Computed values

When a (0001) slab of Cr1 Ru3 [P63/mmc] (6.3 Å film) is calculated with GGA-PBEsol, the D(E) averaged from about 0.2 eV below to about 0.2 eV above E_F is 1.015 states/eV per atom, the near-E_F spin polarization is -19.23 % and the largest atomic spin magnetic moment is 1.283 μB.
When Mg3 Pd1 [P63/mmc] is calculated with GGA-PBEsol, the D(E) averaged from about 0.2 eV below to about 0.2 eV above E_F is 0.450 states/eV per atom.
We ran OFR2 on Pt2 Pu1 Si2 [P4/nmm] (remark: not the ground state) and found that its D(E) averaged from about 0.2 eV below to about 0.2 eV above E_F is 1.412 states/eV per atom, its near-E_F spin polarization is 62.48 % and its largest atomic spin magnetic moment is 4.951 μB.
When the (110) surface of TiNb2Cu [P4mm] (4.6 Å film) is calculated with GGA-PBEsol, the D(E) averaged from about 0.2 eV below to about 0.2 eV above E_F is 1.083 states/eV per atom.
When the (11-20) surface of Hf2CSb [P63/mmc] (8.4 Å film) is calculated with GGA-PBEsol, the D(E) averaged from about 0.2 eV below to about 0.2 eV above E_F is 0.438 states/eV per atom.
We ran MS0 on Ce1 Se3 Yb1 [Cmcm] and found that its D(E) averaged from about 0.2 eV below to about 0.2 eV above E_F is 1.754 states/eV per atom.
We ran r²SCAN on a (100) slab of Au1 Cu2 Mg1 [I4/mmm] (5.8 Å film) and found that its D(E) averaged from about 0.2 eV below to about 0.2 eV above E_F is 0.329 states/eV per atom.
We ran r²SCAN on a (001) slab of Ni2 Y1 Zn4 [P42/mnm] (10.1 Å film) and found that its D(E) averaged from about 0.2 eV below to about 0.2 eV above E_F is 0.551 states/eV per atom.
We ran GGA-PBEsol on a film, in (11-20) orientation, of Al3 Pt2 (about 8 Å thick, with Ge for the outermost Al) and found that its D(E) averaged from about 0.2 eV below to about 0.2 eV above E_F is 0.354 states/eV per atom.
We ran r²SCAN on a (110) slab of Mn1 Rh2 Zr1 [Fm-3m] (4.4 Å film) and found that its D(E) averaged from about 0.2 eV below to about 0.2 eV above E_F is 0.512 states/eV per atom, its near-E_F spin polarization is -16.17 % and its largest atomic spin magnetic moment is 4.103 μB.
When a (101) slab of tetragonal U3Si (9.7 Å film) is calculated with r²SCAN, the D(E) averaged from about 0.2 eV below to about 0.2 eV above E_F is 2.272 states/eV per atom.
We ran optB86b-vdW on the (010) surface of Mg2LaPt [Cmcm] (15.5 Å film) and found that its D(E) averaged from about 0.2 eV below to about 0.2 eV above E_F is 0.647 states/eV per atom.
We ran HSE on a (010) film of TiNiCu2 (about 8 Å thick (on the ordered crystal's own axes), with Pt for the outermost Cu) (remark: doubtful: the cells may differ in a second way, such as a distortion that only some of them made, so their differences needn't come from the stated change) and found that its D(E) averaged from about 0.2 eV below to about 0.2 eV above E_F is 0.473 states/eV per atom.
We ran r2SCAN+SOC on a (110) slab of Ba1 Ca4 Zn1 [P4/mmm] (10.8 Å film) (remark: doubtful) and found that its D(E) averaged from about 0.2 eV below to about 0.2 eV above E_F is 1.211 states/eV per atom.
When NbV5W4 [P4/mmm] is calculated with GGA-PBEsol, the D(E) averaged from about 0.2 eV below to about 0.2 eV above E_F is 0.977 states/eV per atom.
We ran vdW-DF-cx on a (0001) slab of Mo2 Ta1 W2 [R-3m] (9.1 Å film) and found that its D(E) averaged from about 0.2 eV below to about 0.2 eV above E_F is 0.878 states/eV per atom.
We ran GGA-PBEsol on the (101) surface of Hf2Ni2Ga [P4/mbm] (11.8 Å film) and found that its D(E) averaged from about 0.2 eV below to about 0.2 eV above E_F is 0.708 states/eV per atom.
When a (10-10) slab of Ir1 La2 [P-3m1] (10.9 Å film) is calculated with vdW-DF, the D(E) averaged from about 0.2 eV below to about 0.2 eV above E_F is 1.056 states/eV per atom.
When Y3Sb2Te [P-3m1] is calculated with r2SCAN-L, the D(E) averaged from about 0.2 eV below to about 0.2 eV above E_F is 0.322 states/eV per atom.
We ran GGA-PBEsol on a (110) slab of La2 Ni1 Y1 [P4mm] (7.4 Å film) and found that its D(E) averaged from about 0.2 eV below to about 0.2 eV above E_F is 1.422 states/eV per atom.
When a film, in (010) orientation, of As1 Au1 Te1 (about 8 Å thick (on the ordered crystal's own axes)) is calculated with rVV10, the D(E) averaged from about 0.2 eV below to about 0.2 eV above E_F is 0.359 states/eV per atom.
When Mo4 Ta3 [I4/mmm] is calculated with GGA-PBEsol, the D(E) averaged from about 0.2 eV below to about 0.2 eV above E_F is 0.511 states/eV per atom, the arithmetic mean of the Voigt and Reuss shear moduli is 104.1 GPa, the Young's modulus (Voigt–Reuss–Hill average) is 275.3 GPa, the second-order elastic constant C11 is 447.4 GPa, the second-order elastic constant C12 is 158.1 GPa and the second-order elastic constant C13 is 167.2 GPa.
We ran GGA-PBEsol on the (001) surface of TiNiAs [Pnma] (10.6 Å film) and found that its D(E) averaged from about 0.2 eV below to about 0.2 eV above E_F is 0.996 states/eV per atom.
When Mg1 Sb2 Zr1 [P-3m1] is calculated with MS-B86bl, the D(E) averaged from about 0.2 eV below to about 0.2 eV above E_F is 0.324 states/eV per atom and the Fermi-surface average of v_F is 5.710 10⁵ m/s.
We ran GGA-PBEsol on a (10-11) slab of C1 Zr2 [R-3m] (11.3 Å film) and found that its D(E) averaged from about 0.2 eV below to about 0.2 eV above E_F is 0.675 states/eV per atom.
We ran r²SCAN on a (11-20) slab of Co1 Fe5 Mn2 [R3m] (4.8 Å film) and found that its D(E) averaged from about 0.2 eV below to about 0.2 eV above E_F is 0.617 states/eV per atom, its near-E_F spin polarization is -35.45 % and its largest atomic spin magnetic moment is 4.096 μB.
When a (11-20) slab of Al2 Ca1 Pt1 [R3m] (4.3 Å film) is calculated with HSE (remark: doubtful), the D(E) averaged from about 0.2 eV below to about 0.2 eV above E_F is 0.391 states/eV per atom.
When a (10-11) slab of Cr1 Ta12 [R-3m] (13.8 Å film) is calculated with HSE12, the D(E) averaged from about 0.2 eV below to about 0.2 eV above E_F is 0.463 states/eV per atom.
We ran MS-B86bl on a (010) slab of In3 Ir2 Ti1 Zr2 [Amm2] (19.3 Å film) and found that its D(E) averaged from about 0.2 eV below to about 0.2 eV above E_F is 0.544 states/eV per atom.
When a (100) film of W3Al8 (about 13 Å thick ({320} on the underlying tetragonal axes)) is calculated with GGA-PBEsol, the D(E) averaged from about 0.2 eV below to about 0.2 eV above E_F is 0.486 states/eV per atom.
When Ni1 Pt2 Y3 [P4/mmm] is calculated with r2SCAN+rVV10, the D(E) averaged from about 0.2 eV below to about 0.2 eV above E_F is 0.531 states/eV per atom.
We ran optB88-vdW on the (010) surface of TiIr2 [Cmmm] (17.7 Å film) and found that its D(E) averaged from about 0.2 eV below to about 0.2 eV above E_F is 0.742 states/eV per atom.